RPBE on rescaled r2SCAN geometries gives an unsupported nanowire of diameter 0.49 nm with its axis along [0001], made of elemental ruthenium (#194) (6 atoms per period) a N(E_F) of 0.999 states/(eV atom).

r2SCAN+rVV10//rev-vdW-DF2 predicts that bulk solid Mg(C₅H₅)₂ (hypothetical P21/c molecular crystal with 2 formula units in the primitive cell, packing taken from the Fe analog) (remark: the same calculation in rev-vdW-DF2 missed its lab check on differences between like compounds) has an electronic energy change on sublimation (no vibrational terms) of 85.9 kJ mol⁻¹ and a sublimation enthalpy ΔH_sub at 298 K of 79.6 kJ mol⁻¹.

r2SCAN+rVV10 gives the reaction Br(g) → Br(surface) on initially bare Ag(100), after adsorbing 18.1 Br per nm² (1.33 nm² cell) (remark: this method missed its lab check; a rebuilt layer, which a real surface needn't reach) an average reaction energy from zero to this coverage of -2.58 eV.

HSE06-D3(BJ)//r2SCAN+rVV10 with a ωB97M-V cluster correction predicts that the etch step (*O)2SiF2 + ClF3(g) → (*O)SiF3 + *OClF2 (ClF3 breaking the Si-O back bond; once the site has reacted with 1 HF) on low-cristobalite SiO₂(101) surface with 4.9 F per 100 Å² (computational cell spanning 1.63 nm² in the surface plane) (remark: r2SCAN+rVV10 missed its lab check on barriers; a lower path may exist; other bonds change too) has an E_a,rev of 0.81 eV.

HSE06-D3(BJ)//r2SCAN+rVV10 gives the etch step (*Ge)2(*GeF)GeF → the surface without it + GeF2(g) (GeF2 leaving, with its neighbour's F; once the site has reacted with 1 F2) on bare Ge(100) with tilted surface dimers in a p(2×2) arrangement (simulation cell with a 1.28 nm² cross-section parallel to the surface) (remark: r2SCAN+rVV10 missed its lab check on desorption; for the first to leave a perfect terrace) an E_rxn to the isolated products of 3.44 eV and an energy change on desorption of the gaseous product of 1.09 eV.

r2SCAN+rVV10 predicts that the etch step *Nb + *F → NbF(g) (the Nb is an adatom, and takes F from the terrace) on Nb(110) with 0.8 F per nm² on its terrace (1.23 nm² cell) has a ZPVE correction to the reaction barrier of -0.02 eV.

HSE06 (partly with r2SCAN force constants) + T-matrix and Boltzmann transport gives P on Si's site in 3C-SiC (F-43m) (charge +1, no free-carrier scattering, 1e20 defects/cm³) (remark: the same calculation in r2SCAN missed its lab check on dopants that give free carriers) an avg. phonon-defect scattering rate (ΔM only, f = 2 THz) of 0.00071 ns⁻¹, an avg. phonon-defect scattering rate (ΔM only, f = 3 THz) of 0.0039 ns⁻¹, an avg. phonon-defect scattering rate (ΔM only, f = 4 THz) of 0.014 ns⁻¹, an avg. phonon-defect scattering rate (ΔM only, f = 6 THz) of 0.10 ns⁻¹, an avg. phonon-defect scattering rate (ΔM only, f = 8 THz) of 0.64 ns⁻¹ and an avg. phonon-defect scattering rate (ΔM only, f = 12 THz) of 2.1 ns⁻¹.

DFT (PBEsol) gives polar Pca2₁ ZrO₂ with cation-site fractions of 3.12% In and 3.12% Nb (0 GPa, one Zr₃₀InNbO₆₄ quasirandom supercell, spatially uniform +P to −P switching, cross-plane oxygen motion through Pbcm) (remark: not checked against measurements) an energy barrier to polarisation reversal, ΔE_b of 133.1 meV per formula unit, a relative energy of the reversed state (initial state = 0, dopants not redistributed) of 0.0 meV per formula unit and a c-axis spontaneous polarization, half the polarization change on switching of 66.5 μC/cm2.

PBEsol on HSE06 geometries predicts that Al on Si's site next to interstitial O in diamond cubic Si (Fd-3m) (charge 0, spin 1/2, about Cs symmetry, nucleus: Si with 3 Si at 2.32 to 2.35 Å and 1 Al at 2.39 Å, 4.17 Å from the atom with the most spin, mean of 2 alike) (remark: this charge is never the stable one; probably depends on the cell's size; sensitive to the k-mesh; the isotropic part lacks core polarization) has a Fermi-contact hyperfine coupling a for silicon-29 of -3.47 MHz and a ²⁹Si anisotropic hyperfine parameter b (with A∥ = a + 2b) of -2.92 MHz.

LAK on r2SCAN geometries gives an O atom (bonded to 1 In and 2 Zn; 3.81 Å from the defect) at interstitial H (charge +1; as a hydroxyl; nearest metals Ga at 2.3 Å, In at 2.7 Å, In at 2.8 Å, Ga at 2.8 Å and In at 3.0 Å) in InGaZnO₄ (amorphous) (remark: such values missed their lab check; a learned potential made the glass) a nuclear quadrupole coupling constant C_Q of ¹⁷O of 4.45 MHz.

DFT (r2SCAN) predicts that interstitial C in alpha-Al2O3 (R-3c) (charge 0, C1 symmetry, local vibrational mode: the highest of 2, mainly a stretch of O-C) has a kinetic energy distribution (KED) fraction for the C atom in the defect of 0.55, a mode kinetic energy fraction on O at 1.31 Å from the defect's C of 0.44 and a vibration angle of the defect's C atom with respect to the c-axis of 61 °.

r2SCAN-D4//ωB97X-D3(BJ) predicts that the gas-phase dissociative ionization e⁻ + SiHClBr2 → SiClBr2 + H⁺ + 2 e⁻ (remark: not checked against measurements) has a 0 K thermochemical limit for the reaction of 17.17 eV.

DFT (r2SCAN) predicts that a Ga atom (neighbours O at 1.81, 1.86, 2.09 and 2.10 Å; nearest metal Zn at 2.92 Å; 1.85 Å from the defect) with the most spin in its sphere at an O vacancy (charge +1; the missing O was bonded to 2 In, 1 Ga and 1 Zn; nearest metals Ga at 1.8 Å, In at 2.3 Å, In at 2.4 Å, Zn at 2.5 Å and Ga at 3.2 Å) in amorphous In-Ga-Zn oxide (In:Ga:Zn = 2:1:3) (remark: a learned potential made the glass; it may ionize in a larger cell; this form is never the stable one in HSE06) has a l = 0 component of the spin population in the atom's PAW augmentation sphere of 0.052 electrons, a p-projected spin density integrated over the atomic PAW sphere of 0.050 electrons and a net spin of d character in the atom's projector augmented-wave sphere of 0.010 electrons.

LC-ωPBE-D3(BJ)/SMD//B3LYP-D4 predicts that the aqueous cleavage of the Si-N bond of Si(OSiH3)2(NH2)-NHSiH3 (a cluster model of silicon oxynitride) by water (3 further explicit waters, in pure water, associative path) (remark: this method missed its lab check; ωB97M-V's Si-N barriers are far below those from measured etch rates) has a Gibbs free energy of activation ΔG‡ at 25 °C for the greatest climb from the reactants or any previously reached minimum of 82.6 kJ mol⁻¹ and a log₁₀(k_TST/s⁻¹) per bond (pure H₂O, 25 °C) of -1.7.

LC-ωPBE-D3(BJ)/SMD//B3LYP-D4 predicts that H₂F₃⁻-mediated Si–O bond scission in the SiO₂ model cluster Si(OH)₃-OSi(OH)₃ in water (3 additional explicit water molecules, 1 M etchant, associative mechanism) (remark: this method missed its lab check) has a Gibbs free energy of activation ΔG‡ at 25 °C for the greatest climb from the reactants or any previously reached minimum of 40.0 kJ mol⁻¹ and a log10(k_Eyring/s⁻¹) per bond at 25 °C with 1 mol/L etchant of 5.8.

HSE06 ΔSCF on r2SCAN geometries gives a Zn atom (with a share of the trapped electrons; neighbours O at 1.93, 2.05 and 2.06 Å; nearest metal Zn at 2.50 Å; 3.02 Å from the defect) at interstitial H (charge -1; as a hydroxyl; nearest metals Ga at 2.3 Å, Zn at 2.4 Å, Zn at 2.5 Å, Zn at 2.6 Å and Zn at 2.6 Å) in amorphous In-Ga-Zn oxide (In:Ga:Zn = 1:3:6) (remark: not checked against measurements; a learned potential made the glass; metals trap two of the electrons, and in HSE06 such forms are almost never as stable as charge +1; includes a lasting rearrangement of the glass; without the cell's charged background, about 0.2 eV higher per unit of positive charge) a Zn 2p core-level binding energy shift relative to the Zn average in the defect-free film of 0.04 eV.

DFT (PBEsol) gives Al₂Au₃Sr (#62) (r2SCAN-relaxed structure, b < c < a) a ballistic conductance per unit area across the (001) plane of 0.344 ×10¹⁵ S/m², a ballistic conductance per unit area across the (100) plane of 0.317 ×10¹⁵ S/m², a ballistic conductance per unit area across the (010) plane of 0.372 ×10¹⁵ S/m², a ballistic conductance per unit area across the (110) plane of 0.363 ×10¹⁵ S/m², a ballistic conductance per unit area across the (101) plane of 0.335 ×10¹⁵ S/m² and a ballistic conductance per unit area across the (011) plane of 0.366 ×10¹⁵ S/m².

HSE06 on r2SCAN geometries predicts that a Zn atom (neighbours O at 1.92, 1.99, 2.07 and 2.21 Å; H at 1.68 Å; nearest metal Zn at 2.77 Å; 1.68 Å from the defect) at interstitial H (charge -1; as H on metal; nearest metals Zn at 1.7 Å, In at 1.7 Å, Zn at 2.5 Å, In at 3.1 Å and In at 3.3 Å) in amorphous 5:1:3 indium-gallium-zinc oxide (remark: such values missed their lab check; a learned potential made the glass; usually not the lowest form at this charge) has a zinc-67 quadrupolar coupling C_Q of 25.3 MHz and a η (EFG) of 0.51.

harmonic transition-state theory on r2SCAN+rVV10//rev-vdW-DF2 gives the reaction CF3CHO* → CF3CO* + H* on Ir(111) (remark: the same calculation in rev-vdW-DF2 missed its lab check on barriers; the saddle is mainly another motion than the bond's breaking) a log10(k_1/s⁻¹), forward step, T = 200 °C of 10.7, a log10(k_1/s⁻¹), forward step, T = 300 °C of 11.0, a log10(k_1/s⁻¹), forward step, T = 400 °C of 11.2, a log10 of the site-normalized backward rate constant in s⁻¹ at unit coverages, 300 °C of 4.5 and a log10 of the reactive sticking coefficient at 300 °C of 0.0.

RPBE ΔSCF on r2SCAN+rVV10 geometries gives a surface Al atom (bonded to 6 Ni and 4 Al, and to Cl of the adsorbate; 0.1 Å above the adsorbate-free surface's top heavy atom; one of 2 alike) beside reacted SiCl4 (split into Cl3Si (on Al and Ni) and Cl (on Al and Ni)) on bare NiAl (110) substrate (coverage 1.08 × 10¹⁴ cm⁻²) (remark: its lab check passed, but had no case like this; other products may be lower) an Al 2p3/2 chemical shift referenced to the substrate's own Al 2p3/2 line of 0.38 eV.

DFT (r2SCAN) gives interstitial Au in monoclinic HfO2 (P21/c) (net spin 0 μB at charge +1 and 1 μB at charge 0) (remark: one charge is never the lowest (negative U)) a mass-weighted atomic displacement between the relaxed +1 and 0 charge states of 2.88 amu^½ Å and a largest shift in atomic position between the relaxed +1 and 0 charge states of 0.22 Å.

ωB97X-D3(BJ) gives the transition state of the gas-phase protolysis MoCp(CO)2(NO) + HCOOH → Mo(HCOO)(CO)2(NO) + CpH (singlet pathway) a r_Mo–C (breaking bond) of 2.43 Å, a MBO of the breaking Mo–C bond of 0.99, a r_H–O (breaking bond) of 1.28 Å, a MBO of the breaking H–O bond of 0.42, a r(Mo–O) for the bond being formed of 2.25 Å and a Mayer bond order of the forming Mo-O bond of 0.28.

optB88-vdW//rev-vdW-DF2 predicts that the reaction Si2H6* → 2 SiH3* on Ni/Si-terminated NiSi(111) (remark: the same calculation in rev-vdW-DF2 missed its lab check) has a forward activation barrier from the adsorbed reactant of 0.59 eV and a transition-state level on the energy profile, with the gas-phase reactant as zero of 0.28 eV.

r2SCAN-D4/SMD//B3LYP-D4 gives H₃PO₄ attack on a Si(OSiH₃)₂F-OSiH₃ cluster representing SiO₂ with Si–O bond rupture in aqueous medium (3 additional explicit water molecules, 1 M etchant, associative mechanism) (remark: this method missed its lab check; in ωB97M-V/SMD it lies below a neighboring minimum, so is no barrier from that side) a ΔG of TS2 vs. separated reactants (H transfer, 25 °C) of 45.8 kJ mol⁻¹ and a Gibbs free energy of TS3 (Si-O bond cleavage) relative to the separated reactants at 25 °C of 55.7 kJ mol⁻¹.

r2SCAN+rVV10 predicts that the reaction Si-O + NH3 → Si-NH2 + H-O of one molecule with one Si-O bond in amorphous phase of Si₂N₂O (representative site, bond length 1.61 Å, first shell of attacked Si: 1 O + 3 N, first shell of leaving O: 2 Si at 163° to the bond, transition-state value) (remark: a learned potential made the glass; the highest of 2 saddles; a higher saddle may lie on the way) has a net Bader charge of the silicon atom under attack of 3.07 e, a net Bader charge on the departing O of -1.52 e, a Bader effective charge of the N atom originating from the molecule of -1.52 e and a partial charge (Bader) on the transferred H of 0.62 e.

ωB97M-V//r2SCAN+rVV10 predicts that the reaction N-H* + HfI4 → N-HfI3* + HI at a full inhibitor layer of acetic acid (bound by AcOH + NH2* → C2H3O2* + NH3; 4.3 per nm²), less one molecule per cell, on amorphous Si3N4 with 4.3 NH2 and 4.3 NH per nm² (1.16 nm² cell) (remark: not checked against measurements; its edge-sharing tetrahedra may be unusually reactive; one patch of a glass that a learned potential made; the slab has a lower form) has a transition-state energy relative to the separated reactants of -0.43 eV, an E_a from the adsorbed state of 1.82 eV, a transition-state energy difference between the inhibited and uninhibited surfaces (inhibited − uninhibited, each at its best site) of 1.10 eV and an overall reaction energy, separated reactants to separated products of -0.91 eV.

RPBE//rev-vdW-DF2 predicts that the surface reaction PH₂* → PH* + H* on the Ni-terminated δ-Ni₂Si(100) surface (axes b < a < c) has a forward activation barrier from the adsorbed reactant of 0.53 eV.

hybrid DFT (HSE06) predicts that the point defect Mn(Sn) in rutile tin(IV) oxide (#136) has a d_min(Mn–O), q = +1 of 1.84 Å, a displacement of Mn from the lattice site in charge state +1 of 0.15 Å, a d_min(Mn–O), q = 0 of 1.94 Å, a displacement of Mn from the lattice site in charge state 0 of 0.00 Å, a d_min(Mn–O), q = -1 of 1.95 Å and a displacement of Mn from the lattice site in charge state -1 of 0.00 Å.

ωB97M-V//ωB97X-D3(BJ) predicts that gaseous Ga(NCO) (name: (isocyanato)gallium) has a Ga 4s component of the MO emptied upon vertical ionization of 66 %, a Ga 4p component of the MO emptied upon vertical ionization of 14 %, a N 2p component of the MO emptied upon vertical ionization of 8 %, a N 2s component of the MO emptied upon vertical ionization of 7 % and a root-mean-square (RMS) radius of the orbital from which the electron is removed in vertical ionization of 1.5 Å.

detailed balance with unit sticking on r2SCAN+rVV10//rev-vdW-DF2 predicts that [AlI(N(CH₃)₂)2] adsorbed on Al₃Ta(110) terminated by a layer of Al atoms (remark: the same calculation in rev-vdW-DF2 missed its lab check on binding energies) has a log10 k_des (s⁻¹) at 200 °C of -15.3, a log10 k_des (s⁻¹) at 300 °C of -9.1 and a log10 k_des (s⁻¹) at 400 °C of -4.8.

r2SCAN molecular dynamics gives one impact of a neutral 4 eV Xe atom on clean Pt(111) surface (impact at 45° to the surface normal on a slab at 0 K, incoming line at perpendicular distances of 1.59 and 1.69 Å from two uppermost Pt atoms, depth positive below the highest host atom and negative above) (remark: one trajectory, not a mean) a projectile depth at 1.3 fs of -4.24 Å, a projectile depth at 27.2 fs of -3.79 Å, a projectile depth at 53.6 fs of -3.33 Å, a projectile depth at 80.2 fs of -2.86 Å, a projectile depth at 107.7 fs of -2.42 Å and a projectile depth at 137.3 fs of -2.07 Å.

DFT-LDA gives wurtzite-type AlN containing O at 6.25% of anion sites and charge-balancing cation vacancies at 2.08% of cation sites ((0001) film, ε_biaxial = 0%, Al₄₇N₄₅O₃ per cell) (remark: not checked against measurements) a static dielectric constant in the c-plane, strain-clamped of 7.85 and a low-frequency dielectric constant for E ∥ c, clamped cell of 9.63.